Computed values

When Ba1 Er2 Ni1 O5(100) (Immm) (5.5 Å thick) is calculated with PBEsol (remark: doubtful), the ionization energy is 3.17 eV.